Calculated properties

| Formula | Symmetry | Method | Remark | Enthalpy of mixing ΔH_mix from the Amm2 end members Ti2Br5I and Hf2Br5I [meV atom⁻¹] |
|---|---|---|---|---|
| Br10HfI2Ti3 | No. 8 | DFT-r2SCAN | doubtful: it includes the strain energy of another functional's geometry | -31.13 |